Calculated properties

chlorinated monoclinic HfO2(-111), with 2.3 terminal Cl and 6.9 bridging Cl per nm², etch step *HfCl2 + *O + HF(g) + H2O(g) → *HfCl2-F + *O-H + H2O(g) (HF splitting its H-F bond over HfCl2 and O, with H2O as the proton's relay), at a site where one Hf atom starts bonded to O at 1.98, O at 2.03, O at 2.06, O at 2.17, O at 2.31, Cl at 2.42, Cl at 2.73 Å, 1.31 nm² cell / r²SCAN+rVV10 (remark: includes the strain of a crowded layer) / Hf-F separation at the saddle point (bond formed in the reaction): 2.00 Å / O-H distance at the transition state (a bond that the reaction forms, shorter of two): 1.00 Å / O-H distance at the transition state (a bond that the reaction forms, longer of two): 1.24 Å / interatomic F-H distance in the activated complex (bond cleaved by the reaction): 1.64 Å / interatomic O-H distance in the activated complex (bond cleaved by the reaction): 1.22 Å / lower bound on the imaginary frequency of the first-order saddle point: 519 cm-1
a-SiO2 with 4.1 F/nm², reaction F* + HfCp(NMe2)3 → NMe2* + Hf(C5H5)F(NMe2)2 (HfCp(NMe2)3 = (cyclopentadienyl)tris(dimethylamido)hafnium), A = 1.45 nm² per cell / r²SCAN+rVV10 (remark: one patch of a glass that a learned potential made; the slab has a lower form) / dTS(Hf–F) of the bond formed in the reaction: 2.00 Å / dTS(N–Si) of the bond formed in the reaction: 1.73 Å / F–Si separation at the saddle point for the bond that breaks: 2.15 Å / Hf–N separation at the saddle point for the bond that breaks: 3.16 Å / lower limit on the imaginary-mode wavenumber at the TS: 39 cm-1 / zero-point energy difference between the transition state and the separated reactants: 0.11 eV
amorphous Si3N4 surface with 4.3 F atoms and 4.3 NH groups per nm², reaction F* + HfCl4 → Cl* + HfFCl3, A = 1.16 nm² per cell / r²SCAN+rVV10 (remark: one patch of a glass that a learned potential made; the slab has a lower form) / dTS(Hf–F) of the bond formed in the reaction: 2.20 Å / dTS(Cl–Si) of the bond formed in the reaction: 2.45 Å / F–Si separation at the saddle point for the bond that breaks: 1.75 Å / lower limit on the imaginary-mode wavenumber at the TS: 54 cm-1